{"compound": "Pb4Se3Te", "space_group": "Pmmm", "method": "PBEsol", "crystallographic density Dx [g/cm^3]": 8.341, "average nearest-neighbor distance [Å]": 3.064}
{"compound": "CaLaN", "space_group": "P4/nmm", "method": "r2SCAN", "crystallographic density Dx [g/cm^3]": 3.884, "average nearest-neighbor distance [Å]": 2.846, "lattice parameter a [Å]": 4.538, "length of lattice vector c [Å]": 8.013, "average distance from the Ca site to its 9 nearest neighbors [Å]": 3.726}
{"compound": "Ga6As5Sb", "space_group": "Pm", "method": "r2SCAN", "crystallographic density Dx [g/cm^3]": 5.329, "average nearest-neighbor distance [Å]": 2.465, "lattice parameter a [Å]": 7.041, "lattice constant b [Å]": 4.066, "length of lattice vector c [Å]": 9.956, "interaxial angle β in the conventional cell [deg]": 90.04}
{"compound": "TiNbPtSi3", "space_group": "Amm2", "method": "PBEsol", "crystallographic density Dx [g/cm^3]": 7.564, "average nearest-neighbor distance [Å]": 2.496, "lattice parameter a [Å]": 3.501, "lattice constant b [Å]": 3.436, "length of lattice vector c [Å]": 15.33, "average distance from the Nb site to its 14 nearest neighbors [Å]": 2.933}
{"compound": "Cs3Rb2CuSbP", "space_group": "R3m", "method": "HSE06", "crystallographic density Dx [g/cm^3]": 4.145, "average nearest-neighbor distance [Å]": 3.163, "lattice parameter a [Å]": 6.230, "length of lattice vector c [Å]": 28.10, "d_avg (P site to first-shell neighbours) [Å]": 2.208}
{"compound": "TiSiSe", "space_group": "P4/nmm", "method": "PBEsol", "crystallographic density Dx [g/cm^3]": 5.441, "average nearest-neighbor distance [Å]": 2.570, "lattice parameter a [Å]": 3.468, "length of lattice vector c [Å]": 7.865, "average distance from the Si site to its 8 nearest neighbors [Å]": 2.554}
{"compound": "Au4CoSn2S7", "space_group": "C2", "method": "HSE06", "remark": "not the ground state", "crystallographic density Dx [g/cm^3]": 5.901, "average nearest-neighbor distance [Å]": 2.329, "lattice parameter a [Å]": 14.18, "lattice constant b [Å]": 6.280, "length of lattice vector c [Å]": 8.271, "interaxial angle β in the conventional cell [deg]": 91.17}
{"compound": "C5H5NSe3", "space_group": "P-1", "method": "rVV10", "crystallographic density Dx [g/cm^3]": 2.801, "average nearest-neighbor distance [Å]": 1.341, "lattice parameter a [Å]": 3.958, "lattice constant b [Å]": 6.737, "length of lattice vector c [Å]": 14.62, "d_avg (Se site to first-shell neighbours) [Å]": 1.767}